Calculated properties

Ba2 O6 Sn1 Ti1 (space group P4/mmm) ((001) in-plane biaxial strain of +3%) was studied in r²SCAN, where its mean atomic volume equals 14.0 A^3/atom. A two-dimensional structure of Ca1 H4 O4 Zn1 was studied in HSE03, where its computed minimum direct energy gap equals 4.177 eV. Within PBEsol, As2 Ga1 In2 N1 (space group P3m1) is found to have a formation energy from the elements of -0.02 eV atom⁻¹. Within revTPSS, BeSc3PS4 (space group P-43m) is found to have a mean atomic volume of 19.6 A^3/atom.